DFT results

Compound  System  Theory  Remark  A_iso(¹H) [MHz]  A_min(¹H) (hyperfine principal value of smallest magnitude) [MHz]  Second-strongest principal hyperfine coupling to the hydrogen-1 nucleus [MHz]  Principal value of A(¹H) with the largest magnitude [MHz]
amorphous In-Ga-Zn oxide (In:Ga:Zn = 1:2:1)  H atom (neighbours Ga at 1.63 Å (which has 3 O), In at 2.29 Å (4 O), In at 2.31 Å (5 O); nearest O at 2.56 and 2.62 Å) at an O vacancy holding one H (charge 0; as H on metal; the missing O was bonded to 2 In and 1 Ga; nearest metals Ga at 2.0 Å, In at 2.1 Å, In at 2.2 Å, In at 3.2 Å and Zn at 3.3 Å)  HSE06 on r2SCAN geometries  not checked against measurements; a learned potential made the glass; it may ionize in a larger cell; this form is never the stable one in HSE06  35.2  26.9  27.2  51.6